First-principles data

formula & symmetry & functional & remark & result & expt. \\
\hline
Mn2Rh3Ge & P-3m1 & MACE-MPA-0 (machine-learned potential) & - & polycrystalline shear modulus in the Voigt-Reuss-Hill approximation 65.81 GPa; aggregate Young's modulus Y (VRH) 178.5 GPa; elastic stiffness c11 314.8 GPa; elastic stiffness c12 167.5 GPa; elastic stiffness c13 140.4 GPa; elastic stiffness c33 337.3 GPa & - \\
Au1 In1 Sc1 Zn1 & F-43m & PBEsol & - & polycrystalline shear modulus in the Voigt-Reuss-Hill approximation 29.06 GPa; aggregate Young's modulus Y (VRH) 79.61 GPa; elastic stiffness c11 116.4 GPa; elastic stiffness c12 94.87 GPa; elastic stiffness c44 54.94 GPa; Poisson's ratio (Voigt–Reuss–Hill average) 0.370 & - \\
SiC & P42/mnm & PET-OMat-S (machine-learned potential) & - & polycrystalline shear modulus in the Voigt-Reuss-Hill approximation 149.0 GPa; aggregate Young's modulus Y (VRH) 354.3 GPa; elastic stiffness c11 353.8 GPa; elastic stiffness c12 105.5 GPa; elastic stiffness c13 77.40 GPa; elastic stiffness c33 490.7 GPa & SiC (hexagonal, P63mc): Young's modulus = 400 GPa (single crystal, whisker); SiC (α, P63mc): shear modulus = 191 GPa (ceramic, extrapolated to zero porosity) \\
Bi2 Sb1 Sc1 Se6 & Cm & rVV10 & - & polycrystalline shear modulus in the Voigt-Reuss-Hill approximation 20.52 GPa; aggregate Young's modulus Y (VRH) 51.77 GPa; Poisson's ratio (Voigt–Reuss–Hill average) 0.262 & - \\
Cu1 O14 S2 Sc2 Te2 & P-1 & SevenNet-l3i5 (machine-learned potential) & - & polycrystalline shear modulus in the Voigt-Reuss-Hill approximation 21.91 GPa; aggregate Young's modulus Y (VRH) 57.07 GPa; maximum phonon frequency at Γ (simulation cell) 1098 1/cm; Poisson's ratio (Voigt–Reuss–Hill average) 0.302; polycrystalline P-wave velocity 4.393 km/s; polycrystalline transverse sound velocity 2.337 km/s & - \\
Pb2CdSnTe4 & P2/m & LDA & - & polycrystalline shear modulus in the Voigt-Reuss-Hill approximation 24.95 GPa; aggregate Young's modulus Y (VRH) 64.43 GPa; Poisson's ratio (Voigt–Reuss–Hill average) 0.291 & - \\
Al10 Co3 Ni1 Ti2 & Amm2 & EAM (force field) & doubtful: it relaxed to a cell whose proportions differ from the given one's by over 8% & polycrystalline shear modulus in the Voigt-Reuss-Hill approximation 35.29 GPa; aggregate Young's modulus Y (VRH) 91.58 GPa; maximum phonon frequency at Γ (simulation cell) 325.9 1/cm; energy relative to the composition-weighted average of TiNi2Al5 and TiCo2Al5 in their I4/mmm forms 0.18 meV atom⁻¹; Poisson's ratio (Voigt–Reuss–Hill average) 0.298; polycrystalline P-wave velocity 5.496 km/s & - \\
Au1 In1 Te2 & P2_1 & PET-MAD-S 1.6+D3(BJ) (machine-learned potential) & - & polycrystalline shear modulus in the Voigt-Reuss-Hill approximation 13.56 GPa; aggregate Young's modulus Y (VRH) 36.64 GPa; Poisson's ratio (Voigt–Reuss–Hill average) 0.351; polycrystalline P-wave velocity 2.691 km/s; polycrystalline transverse sound velocity 1.289 km/s; Debye temperature from elastic constants 140.7 K & - \\